r2SCAN+U predicts that the yttrium vanadium oxide Y₂VO₅ (C2/c, monoclinic) has a Li intercalation capacity of 85 mAh/g.